Simulation summary

hybrid DFT (HSE06) gives the point defect Se_{P} in B₄N₃P (Amm2, #38) (substitution level 1/8) (remark: doubtful: it includes the strain energy of another functional's geometry) a substitutional energy of 3.87 eV. DFT (r2SCAN) predicts that Ag₂In₂SeTe₃ (C2, #5) has a harmonic mean of the directional hole effective masses of 0.150 m_0, a G_VRH of 14.16 GPa, a VRH-averaged elastic modulus E of 38.32 GPa, a Poisson's ratio ν_H in the Hill approximation of 0.353, a longitudinal wave velocity of the polycrystalline aggregate of 3.280 km/s and an aggregate shear-wave velocity V_S of 1.563 km/s. r2SCAN+SOC predicts that the (110) surface plane of MgLa₂Al (Fm3̄m, #225) (5.4 Å thin film) has a specific surface energy of 0.88 J m⁻². WC predicts that the point defect As_{N} in Hf₄TiCN₄ (I4/m, #87) (substitution level 1/16) has a DOS near E_F (about ±0.4 eV) of 0.321 states/eV per atom.